Relaxed structures from a DFT study of In on Hf's site near the interface of amorphous HfO2 on amorphous InGaZn4O7

They can include metastable forms and reference structures, such as a clean host or a free molecule. Learned potentials proposed many of the starting structures, and made any amorphous part.

A periodic cell (Ga11Hf39In12O157Zn44, charge +1), relaxed in HSE06:
263
Lattice="11 0 0 0 11 0 0 0 26.5684" pbc="T T T"
O 4.378 8.662 0.148
O 10.964 7.157 0.499
O 2.937 6.552 0.668
O 9.74 9.527 0.778
In 1.466 2.516 0.854
O 6.789 8.993 0.874
Zn 0.212 10.781 1.034
Zn 7.356 7.119 1.07
O 6.174 5.566 1.298
Zn 5.901 1.817 1.414
O 5.15 0.008 1.492
O 1.318 4.489 1.47
Zn 2.861 8.409 1.458
In 8.014 10.528 1.509
O 1.853 9.975 1.636
Zn 4.42 6.042 1.944
O 10.876 1.592 1.996
Zn 10.182 7.931 2.141
Zn 3.331 0.093 2.207
O 7.831 1.444 2.231
O 2.623 1.891 2.486
Zn 5.569 9.188 2.457
O 5.389 3.252 2.577
Ga 9.309 2.369 2.737
O 8.891 4.127 2.674
Zn 6.91 4.386 2.691
O 8.445 7.249 2.751
O 4.287 7.838 2.851
Zn 1.484 5.182 3.229
O 7.077 9.977 3.543
O 3.464 5.46 3.619
Zn 0.987 1.856 3.727
In 3.74 3.234 3.742
O 0.111 6.502 3.651
O 10.271 9.162 3.894
O 4 10.574 4.035
In 9.044 5.704 4.11
Zn 5.799 0.216 4.401
O 1.733 3.542 4.45
Zn 8.214 8.648 4.373
O 9.96 1.875 4.473
Ga 3.697 7.118 4.525
O 7.087 4.879 4.617
O 2.205 8.329 4.614
Zn 10.134 10.933 4.695
Ga 0.405 7.939 4.768
O 5.017 2.077 5.034
O 1.271 0.301 5.11
Ga 2.732 10.029 5.177
Zn 6.359 3.371 5.495
O 8.274 7.188 5.652
O 5.052 7.394 5.715
Zn 1.016 4.647 5.948
O 10.021 4.941 5.854
Zn 9.547 3.045 6.079
Zn 6.522 6.141 6.082
O 8.914 10.446 6.112
O 2.29 6.027 6.4
O 6.02 10.856 6.392
O 0.044 7.92 6.566
Ga 1.17 1.319 6.676
O 7.761 2.423 6.746
Zn 4.655 1.305 6.762
Zn 5.359 8.993 6.769
Ga 7.69 0.516 6.949
O 5.352 4.508 6.901
O 3.322 9.535 6.883
O 0.417 2.949 6.952
In 9.45 6.536 7.313
Zn 10.156 9.548 7.344
O 2.842 1.139 7.43
Zn 3.691 5.27 7.507
Zn 1.93 7.565 7.606
O 0.139 0.24 7.758
O 7.62 5.52 7.992
In 6.572 3.649 8.429
O 6.34 8.335 8.38
O 5.242 2.009 8.504
Ga 2.659 10.424 8.462
Zn 0.625 3.847 8.749
O 7.72 0.249 8.758
O 10.632 5.52 8.755
O 9.378 8.376 8.751
O 2.587 4.116 8.928
O 3.497 6.854 8.912
O 1.487 9.023 8.857
Zn 3.311 2.329 9.206
Ga 0.249 0.876 9.487
Zn 4.621 8.331 9.467
Zn 5.768 0.494 9.559
In 6.721 6.431 9.616
O 4.208 10.234 9.578
O 2.05 0.71 9.847
In 7.7 9.318 9.811
O 10.76 2.548 9.924
O 5.344 4.87 10.042
In 10.912 8.885 10.252
Zn 8.251 1.349 10.449
O 7.357 3.104 10.421
O 10.125 10.817 10.427
In 3.29 5.444 10.474
Ga 10.253 5.853 10.493
O 8.403 6.067 10.899
O 6.049 7.95 10.875
O 4.013 2.11 11.048
O 0.486 7.087 11.067
O 6.905 10.962 11.084
Zn 5.546 3.321 11.368
O 8.899 8.82 11.528
In 3.34 10.987 11.489
Zn 8.4 4.224 11.683
O 10.4 4.509 11.775
Zn 10.807 2.587 11.893
O 1.601 9.781 11.919
O 2.254 4.569 12.124
O 3.674 6.865 12.113
Zn 2.016 7.909 12.126
Zn 9.358 10.581 12.248
O 9.09 1.58 12.311
Zn 2.743 2.654 12.505
Zn 8.247 7.303 12.542
Ga 5.13 7.94 12.549
O 4.657 9.72 12.539
Zn 6.285 10.818 12.903
Zn 0.493 5.468 13.132
O 0.989 1.774 13.242
O 5.107 4.021 13.162
O 3.792 0.986 13.413
O 6.471 7.007 13.459
O 8.174 4.083 13.624
Zn 3.473 5.175 13.592
Zn 1.006 10.777 13.556
O 6.537 1.644 13.735
O 9.556 6.574 13.842
O 1.288 7.214 13.785
Ga 8.279 2.253 13.879
O 10.134 10.039 13.958
Zn 6.452 5.021 14.083
Zn 10.584 8.147 14.29
O 6.984 9.636 14.304
O 2.965 3.202 14.494
Zn 4.048 10.333 14.584
Hf 4.834 2.274 14.691
O 4.418 8.293 14.727
O 0.001 4.272 14.759
O 2.132 9.976 14.93
O 9.321 1.488 15.194
Hf 1.184 2.73 15.196
Hf 8.569 10.394 15.348
Hf 9.289 5.248 15.401
O 3.071 5.92 15.372
Hf 2.485 7.865 15.361
Hf 6.436 7.84 15.489
O 7.288 5.894 15.662
O 8.466 8.319 15.871
O 5.227 3.858 15.97
O 4.598 0.753 16.056
O 0.478 8.315 16.098
O 7.254 0.671 16.312
O 8.316 3.732 16.333
O 1.023 1.274 16.585
O 2.002 3.559 16.905
Hf 3.536 4.848 17.043
O 5.299 6.552 16.969
O 5.895 9.116 16.986
In 1.405 10.267 17.016
O 9.807 6.15 17.125
O 9.462 10.29 17.083
Hf 8.631 1.897 17.229
O 2.882 8.693 17.196
Hf 6.673 4.696 17.421
Hf 9.89 8.171 17.355
Hf 5.769 0.111 17.605
O 10.52 3.763 18.169
Hf 4.473 7.93 18.187
O 7.258 2.913 18.346
O 3.011 6.246 18.402
O 10.126 1.278 18.451
Hf 0.905 2.41 18.467
O 4.911 4.266 18.483
O 0.18 9.42 18.583
O 2.172 0.362 18.823
O 7.538 0.425 18.795
O 7.685 5.845 18.765
O 8.677 8.59 18.933
O 4.728 9.893 18.939
O 5.094 1.525 19.175
Hf 9.596 5.192 19.239
O 2.298 3.77 19.412
O 0.311 6.883 19.437
Hf 9.354 10.611 19.414
O 5.6 7.416 19.834
O 2.254 10.539 20.022
Hf 4.187 3.27 20.085
Hf 1.86 5.654 20.15
Hf 7.229 2.032 20.288
O 8.661 3.659 20.346
Hf 7.621 7.663 20.327
Hf 0.937 8.671 20.296
Hf 4.4 0.031 20.51
O 0.613 2.041 20.513
O 2.696 7.691 20.644
O 8.953 1.093 20.82
O 10.934 4.719 20.8
O 8.961 6.409 20.986
O 10.862 10.347 20.966
O 5.901 3.424 21.112
O 3.339 1.641 21.179
O 3.634 5.126 21.191
O 8.317 9.512 21.22
O 6.184 0.511 21.34
Hf 9.984 2.731 21.542
Hf 4.656 7.396 21.66
Hf 1.53 0.754 21.787
O 4.631 9.502 21.843
O 10.9 8.025 22.02
O 6.638 8.048 22.167
O 1.415 6.005 22.317
Hf 10.233 5.883 22.493
O 7.863 2.552 22.639
O 5.772 5.916 22.633
O 1.803 9.789 22.711
Hf 9.782 9.88 22.707
Hf 6.511 10.086 22.734
O 10.859 1.19 22.909
O 1.788 3.389 23.018
Hf 6.566 4.096 22.961
O 10.298 3.927 23.195
Hf 3.023 4.804 23.172
O 3.534 7.226 23.339
Hf 1.514 7.825 23.37
O 8.277 5.503 23.46
O 8.239 10.901 23.519
O 4.643 3.54 23.632
O 2.34 1.077 23.713
O 8.792 8.316 23.757
Hf 7.092 7.105 24.085
O 5.71 0.616 24.173
O 10.984 6.759 24.425
Hf 0.561 2.527 24.459
O 5.984 8.906 24.495
O 10.912 9.581 24.492
Hf 7.766 1.53 24.629
Hf 4.057 1.94 24.832
Zn 9.142 4.147 24.901
O 2.512 5.665 24.938
Hf 1.86 10.508 24.87
O 7.184 3.584 24.95
O 9.553 2.102 25.079
O 5.587 6.162 25.249
O 2.221 8.506 25.159
Hf 3.894 7.217 25.468
O 2.388 2.885 25.618
Hf 9.871 8.131 25.57
O 3.65 0.06 25.691
O 10.989 4.13 25.732
O 8.218 7.034 25.876
O 0.826 0.84 25.999
Hf 5.535 10.213 26.055
Zn 5.906 4.43 26.238
O 7.271 0.398 26.265
O 5.121 2.62 26.347
Hf 1.103 5.653 26.419

A periodic cell (Ga11Hf39In12O157Zn44, net moment 1 μB), relaxed in HSE06:
263
Lattice="11 0 0 0 11 0 0 0 26.5684" pbc="T T T"
O 4.377 8.624 0.136
O 10.944 7.114 0.536
O 2.934 6.493 0.654
In 1.458 2.503 0.835
O 9.715 9.497 0.85
O 6.776 8.967 0.887
Zn 0.174 10.774 1.032
Zn 7.336 7.095 1.085
O 6.159 5.541 1.312
Zn 5.896 1.785 1.4
Zn 2.843 8.377 1.425
O 1.291 4.467 1.458
In 7.987 10.508 1.539
O 5.143 10.976 1.504
O 1.84 9.956 1.58
Zn 4.409 6.028 1.95
O 10.863 1.577 2.009
Zn 3.313 0.068 2.181
Zn 10.167 7.92 2.163
O 7.818 1.421 2.278
O 2.616 1.874 2.47
Zn 5.54 9.156 2.461
O 5.398 3.215 2.583
Ga 9.3 2.352 2.75
O 8.887 4.111 2.681
Zn 6.907 4.363 2.692
O 8.43 7.23 2.767
O 4.245 7.816 2.857
Zn 1.474 5.165 3.206
O 3.454 5.432 3.613
O 7.047 9.949 3.555
Zn 0.983 1.846 3.714
In 3.734 3.212 3.726
O 0.111 6.49 3.659
O 10.257 9.154 3.91
O 3.979 10.582 4.03
In 9.041 5.69 4.112
Zn 5.782 0.214 4.389
O 1.729 3.528 4.441
Zn 8.202 8.639 4.38
O 9.959 1.873 4.489
O 7.086 4.875 4.617
Ga 3.656 7.081 4.551
O 2.191 8.333 4.603
Zn 10.132 10.931 4.698
Ga 0.399 7.935 4.769
O 5.013 2.074 5.034
O 1.262 0.295 5.102
Ga 2.724 10.025 5.175
Zn 6.356 3.367 5.485
O 8.274 7.183 5.656
O 5.045 7.388 5.704
Zn 1.033 4.665 5.927
O 10.032 4.946 5.854
Zn 9.558 3.05 6.084
Zn 6.521 6.142 6.078
O 8.905 10.442 6.109
O 2.333 6.059 6.332
O 6.011 10.853 6.386
O 0.062 7.927 6.569
Ga 1.176 1.331 6.659
O 7.762 2.426 6.739
Zn 4.666 1.311 6.765
Zn 5.353 8.986 6.76
Ga 7.683 0.517 6.938
O 0.442 2.969 6.94
O 5.354 4.512 6.889
O 3.298 9.5 6.883
In 9.455 6.551 7.311
Zn 10.171 9.564 7.338
O 2.849 1.123 7.4
Zn 3.7 5.291 7.489
Zn 1.977 7.63 7.563
O 0.126 0.274 7.742
O 7.621 5.533 7.989
In 6.578 3.664 8.418
O 6.335 8.339 8.367
O 5.241 2.024 8.505
Ga 2.671 10.444 8.465
O 7.71 0.262 8.748
Zn 0.638 3.865 8.736
O 10.636 5.528 8.738
O 9.372 8.387 8.721
O 1.478 9.064 8.847
O 2.604 4.133 8.904
O 3.499 6.881 8.881
Zn 3.323 2.347 9.214
Ga 0.27 0.902 9.474
Zn 4.633 8.343 9.483
Zn 5.78 0.524 9.583
In 6.736 6.449 9.623
O 4.224 10.252 9.569
O 2.074 0.758 9.828
In 7.687 9.333 9.791
O 10.761 2.572 9.904
O 5.352 4.886 10.02
In 10.893 8.905 10.234
Zn 8.278 1.374 10.432
O 7.376 3.127 10.398
O 10.135 10.849 10.401
In 3.304 5.474 10.451
Ga 10.265 5.882 10.474
O 8.421 6.092 10.89
O 6.065 7.975 10.874
O 0.511 7.113 11.021
O 4.051 2.111 11.057
O 6.94 10.993 11.093
Zn 5.574 3.347 11.351
In 3.388 0.014 11.501
O 8.912 8.833 11.465
Zn 8.418 4.254 11.672
O 10.427 4.548 11.759
Zn 10.813 2.62 11.873
O 1.659 9.832 11.89
O 2.296 4.584 12.094
O 3.713 6.905 12.063
Zn 2.06 7.963 12.062
Zn 9.34 10.601 12.21
O 9.101 1.614 12.297
Zn 2.766 2.668 12.504
Zn 8.256 7.365 12.543
O 4.732 9.772 12.529
Ga 5.146 7.978 12.591
Zn 6.368 10.805 12.944
O 5.148 4.022 13.14
Zn 0.523 5.526 13.097
O 1.007 1.821 13.202
O 3.768 0.988 13.456
O 6.495 7.021 13.453
Zn 1.03 10.814 13.532
O 8.18 4.111 13.595
Zn 3.52 5.189 13.554
O 1.356 7.241 13.692
O 6.579 1.623 13.797
O 10.197 10.011 13.831
Ga 8.306 2.284 13.88
O 9.534 6.666 13.866
Zn 6.47 5.055 14.073
Zn 10.69 8.156 14.332
O 7.189 9.596 14.259
O 2.996 3.24 14.488
Zn 4.036 10.349 14.647
Hf 4.86 2.285 14.688
O 10.974 4.358 14.7
O 4.486 8.349 14.693
O 2.077 9.948 14.941
Hf 1.178 2.84 15.137
O 9.351 1.525 15.186
O 3.152 5.929 15.319
Hf 9.285 5.324 15.403
Hf 2.496 7.844 15.358
Hf 8.76 10.347 15.365
Hf 6.507 7.889 15.508
O 7.288 5.943 15.66
O 5.235 3.879 15.943
O 4.779 0.766 16.045
O 0.591 7.767 16.104
O 8.465 8.37 16.096
O 8.252 3.783 16.245
O 7.558 0.474 16.547
O 0.948 1.407 16.465
O 10.292 9.971 16.538
O 1.903 3.695 16.877
Hf 3.525 4.882 17.028
O 5.3 6.548 16.984
O 5.874 9.115 16.996
In 1.334 10.347 16.991
Hf 8.766 2.062 17.228
O 9.76 6.057 17.211
O 2.883 8.748 17.168
Hf 6.64 4.697 17.397
Hf 10.105 8.084 17.454
Hf 5.865 0.093 17.681
O 10.254 3.551 18.083
Hf 4.462 7.959 18.169
O 7.258 2.853 18.311
O 2.232 0.744 18.35
O 10.118 1.043 18.352
Hf 0.903 2.421 18.413
O 4.885 4.234 18.444
O 3.013 6.27 18.383
O 0.229 9.432 18.696
O 7.631 5.821 18.787
O 8.704 8.666 18.898
O 4.728 9.901 18.946
O 7.473 0.282 19.019
O 5.108 1.503 19.218
Hf 9.52 5.138 19.226
O 2.254 3.783 19.361
O 0.324 6.902 19.371
Hf 9.348 10.602 19.584
O 5.605 7.446 19.826
Hf 4.156 3.241 20.062
Hf 1.836 5.679 20.119
Hf 7.181 1.981 20.324
Hf 7.632 7.698 20.287
O 8.626 3.632 20.371
Hf 1.029 8.757 20.391
O 0.594 1.991 20.458
O 2.352 10.359 20.454
Hf 4.337 10.98 20.542
O 10.911 4.697 20.742
O 2.717 7.599 20.686
O 8.95 1.115 20.868
O 8.968 6.42 20.933
O 5.871 3.42 21.096
O 10.855 10.342 21.078
O 3.328 1.67 21.176
O 3.599 5.053 21.191
O 8.331 9.504 21.283
O 6.133 0.514 21.431
Hf 10.009 2.728 21.538
Hf 4.664 7.37 21.66
Hf 1.553 0.737 21.785
O 4.67 9.448 21.875
O 10.927 7.985 22.074
O 6.675 7.994 22.157
O 1.389 5.937 22.317
Hf 10.205 5.887 22.469
O 7.812 2.52 22.664
O 5.742 5.889 22.654
Hf 6.54 10.041 22.724
Hf 9.831 9.851 22.832
O 10.841 1.183 22.919
O 1.68 9.717 22.94
O 1.745 3.294 22.968
Hf 6.525 4.064 22.956
Hf 2.971 4.714 23.141
O 10.288 3.929 23.181
O 8.266 5.485 23.428
O 3.554 7.243 23.361
Hf 1.53 7.721 23.438
O 4.615 3.489 23.629
O 8.245 10.871 23.56
O 2.342 1.013 23.744
O 8.809 8.262 23.783
Hf 7.086 7.07 24.084
O 5.703 0.58 24.223
Hf 0.536 2.482 24.462
O 10.958 6.72 24.468
O 6.014 8.879 24.5
Hf 7.742 1.512 24.634
O 10.795 9.643 24.683
Hf 4.038 1.887 24.835
Zn 9.126 4.131 24.879
O 2.462 5.667 24.878
Hf 1.831 10.444 24.933
O 7.168 3.578 24.957
O 9.53 2.091 25.083
O 2.154 8.431 25.248
O 5.582 6.125 25.261
Hf 3.894 7.172 25.468
O 2.381 2.893 25.591
Hf 9.844 8.088 25.623
O 3.639 0.023 25.73
O 10.973 4.104 25.726
O 8.189 6.987 25.895
O 0.812 0.862 26.026
Hf 5.536 10.188 26.05
Zn 5.891 4.399 26.247
O 7.255 0.397 26.303
O 5.093 2.598 26.357
Hf 1.08 5.633 26.394

A periodic cell (Ga11Hf39In12O157Zn44, net moment 1 μB), relaxed in HSE06:
263
Lattice="11 0 0 0 11 0 0 0 26.5684" pbc="T T T"
O 4.383 8.58 0.144
O 2.934 6.454 0.644
O 10.955 7.091 0.564
In 1.513 2.485 0.801
O 6.769 8.94 0.918
O 9.717 9.48 0.877
Zn 0.182 10.763 1.014
Zn 7.332 7.072 1.107
O 6.155 5.519 1.324
Zn 5.903 1.753 1.401
O 1.323 4.438 1.44
Zn 2.839 8.352 1.426
O 5.147 10.945 1.527
O 1.831 9.927 1.601
In 7.985 10.482 1.564
O 10.89 1.571 1.984
Zn 4.412 6.022 1.964
Zn 3.312 0.038 2.18
Zn 10.179 7.918 2.182
O 7.837 1.402 2.286
O 2.64 1.858 2.448
Zn 5.53 9.129 2.496
O 5.431 3.177 2.601
Ga 9.325 2.339 2.726
O 8.906 4.099 2.667
Zn 6.928 4.339 2.687
O 8.439 7.22 2.775
O 4.223 7.795 2.874
Zn 1.483 5.145 3.185
O 3.461 5.404 3.611
O 7.044 9.935 3.572
Zn 0.997 1.832 3.688
In 3.748 3.196 3.714
O 0.129 6.477 3.661
O 10.258 9.143 3.921
O 3.982 10.574 4.037
In 9.056 5.677 4.102
Zn 5.782 0.214 4.388
O 1.739 3.509 4.425
Zn 8.211 8.636 4.389
O 9.976 1.866 4.473
O 7.105 4.864 4.608
Ga 3.627 7.041 4.588
O 2.189 8.331 4.605
Zn 10.143 10.927 4.697
Ga 0.404 7.926 4.774
O 5.017 2.064 5.036
O 1.266 0.29 5.094
Ga 2.724 10.017 5.175
Zn 6.367 3.355 5.468
O 8.283 7.178 5.652
O 5.049 7.379 5.704
O 10.05 4.944 5.843
Zn 1.054 4.665 5.899
Zn 9.571 3.046 6.066
Zn 6.53 6.135 6.058
O 8.914 10.435 6.106
O 2.37 6.075 6.278
O 6.012 10.847 6.39
Ga 1.181 1.333 6.646
O 0.077 7.928 6.578
O 7.772 2.421 6.722
Zn 4.668 1.308 6.764
Zn 5.353 8.979 6.753
Ga 7.689 0.514 6.926
O 0.457 2.976 6.925
O 5.359 4.509 6.869
O 3.284 9.484 6.89
In 9.463 6.551 7.294
Zn 10.175 9.567 7.346
O 2.851 1.116 7.39
Zn 3.714 5.303 7.475
Zn 2.001 7.66 7.547
O 0.135 0.277 7.738
O 7.63 5.534 7.964
In 6.576 3.671 8.4
O 6.337 8.355 8.369
O 5.235 2.032 8.502
Ga 2.666 10.453 8.468
O 7.722 0.27 8.736
Zn 0.655 3.886 8.714
O 10.668 5.561 8.71
O 9.376 8.397 8.739
O 2.619 4.159 8.879
O 3.509 6.903 8.856
O 1.484 9.069 8.872
Zn 3.32 2.367 9.207
Ga 0.277 0.922 9.467
Zn 4.634 8.367 9.492
Zn 5.772 0.524 9.563
In 6.722 6.477 9.571
O 4.215 10.264 9.572
O 2.081 0.776 9.821
In 7.696 9.353 9.807
O 10.793 2.6 9.882
O 5.351 4.913 9.995
In 10.892 8.93 10.246
Zn 8.259 1.372 10.397
O 7.362 3.143 10.367
In 3.315 5.506 10.433
Ga 10.252 5.923 10.43
O 10.157 10.871 10.409
O 8.412 6.148 10.837
O 6.083 7.989 10.877
O 0.5 7.131 11.05
O 4.02 2.16 11.063
O 6.915 10.995 11.068
Zn 5.568 3.364 11.342
In 3.38 0.053 11.507
O 8.925 8.903 11.499
Zn 8.401 4.303 11.599
O 10.401 4.584 11.704
Zn 10.8 2.665 11.849
O 1.64 9.897 11.934
O 3.7 6.962 12.035
O 2.275 4.646 12.064
Zn 2.071 8.038 12.062
O 9.09 1.642 12.203
Zn 9.427 10.651 12.263
Zn 2.728 2.708 12.495
Zn 8.216 7.407 12.492
O 4.725 9.799 12.519
Ga 5.141 8.01 12.583
Zn 6.367 10.802 12.927
Zn 0.573 5.621 12.952
O 5.132 4.102 13.099
O 0.963 1.906 13.234
O 3.691 1.001 13.46
O 8.15 4.138 13.519
O 6.487 7.077 13.469
O 6.464 1.684 13.609
Zn 3.501 5.212 13.556
Zn 1.058 10.897 13.599
Ga 8.193 2.294 13.727
O 1.358 7.316 13.696
O 9.506 6.727 13.786
O 10.224 10.046 13.93
Zn 6.443 5.091 14.06
Zn 10.664 8.173 14.311
O 7.151 9.655 14.33
O 3.021 3.297 14.433
O 0.036 4.54 14.595
Hf 4.828 2.323 14.651
O 4.475 8.399 14.694
Zn 4.047 10.411 14.678
O 9.132 1.391 14.967
O 2.088 10.063 15.03
Hf 1.135 3.032 15.115
Hf 9.258 5.367 15.28
O 3.117 5.974 15.322
Hf 2.531 7.908 15.325
Hf 8.737 10.323 15.428
Hf 6.53 7.894 15.536
O 7.284 5.935 15.651
O 5.285 3.906 15.91
O 4.865 0.797 15.993
O 8.334 3.754 16.13
O 0.562 8.021 16.1
O 8.545 8.345 16.098
O 0.124 2.001 16.411
O 7.654 0.473 16.677
O 2.041 3.681 16.848
O 5.277 6.593 16.932
O 10.206 10.202 16.9
Hf 9.036 2.079 17.003
Hf 3.609 4.961 17.032
O 5.925 9.125 17.031
O 9.781 5.99 17.084
In 1.373 10.246 17.116
O 2.924 8.691 17.152
Hf 6.738 4.591 17.375
Hf 10.196 7.924 17.569
Hf 5.891 0.114 17.685
O 2.094 0.887 18.011
O 7.405 2.79 18.238
Hf 4.494 7.976 18.178
O 10.185 3.467 18.266
O 10.127 0.867 18.42
Hf 1.006 2.444 18.373
O 4.972 4.249 18.42
O 3.054 6.282 18.447
O 7.656 5.798 18.743
O 0.458 9.144 18.783
O 8.749 8.55 18.934
O 4.652 9.947 18.925
O 7.355 0.114 19.136
O 5.151 1.544 19.2
Hf 9.537 5.098 19.246
O 0.158 6.564 19.166
O 2.279 3.831 19.364
Hf 9.213 10.482 19.65
O 5.591 7.415 19.844
Hf 4.197 3.307 20.051
Hf 1.774 5.673 20.129
Hf 7.18 1.995 20.232
Hf 7.613 7.628 20.31
O 0.558 2.037 20.442
O 8.547 3.666 20.477
Hf 4.382 0.03 20.555
Hf 1.15 8.94 20.608
O 2.389 10.485 20.624
O 8.932 1.145 20.777
O 10.861 4.667 20.841
O 2.653 7.558 20.779
O 8.914 6.372 20.996
O 3.388 1.768 21.137
O 5.901 3.412 21.101
O 10.77 10.358 21.096
O 3.592 5.026 21.247
O 8.291 9.467 21.312
O 6.137 0.554 21.478
Hf 9.955 2.738 21.557
Hf 4.666 7.316 21.693
Hf 1.586 0.963 21.805
O 4.706 9.43 21.828
O 10.942 7.891 22.073
O 6.667 7.953 22.185
O 1.387 5.828 22.357
Hf 10.165 5.856 22.514
O 7.866 2.491 22.741
O 5.767 5.848 22.671
Hf 6.547 10.018 22.71
O 1.699 3.091 22.864
O 1.551 9.599 22.942
Hf 9.881 9.802 22.892
O 10.84 1.16 22.965
Hf 6.54 4.016 22.97
Hf 2.901 4.552 23.141
O 10.283 3.89 23.253
O 3.597 7.293 23.399
O 8.261 5.436 23.491
Hf 1.55 7.604 23.461
O 4.607 3.432 23.621
O 8.27 10.827 23.568
O 2.489 0.877 23.701
O 8.851 8.195 23.79
Hf 7.087 7.044 24.103
O 5.714 0.56 24.253
Hf 0.449 2.465 24.504
O 10.966 6.679 24.517
O 6.051 8.87 24.513
Hf 7.75 1.464 24.648
Hf 4.061 1.819 24.84
O 2.449 5.645 24.828
O 10.763 9.66 24.766
Zn 9.085 4.112 24.939
Hf 1.836 10.391 24.904
O 7.139 3.521 24.998
O 9.516 2.054 25.18
O 5.592 6.095 25.277
O 2.141 8.392 25.265
O 2.351 2.897 25.486
Hf 3.904 7.133 25.477
Hf 9.848 8.063 25.661
O 10.942 4.093 25.767
O 3.634 10.979 25.771
O 8.188 6.977 25.922
O 0.851 0.845 26.008
Hf 5.539 10.149 26.076
O 7.245 0.368 26.332
Zn 5.867 4.363 26.27
O 5.03 2.581 26.399
Hf 1.079 5.622 26.386
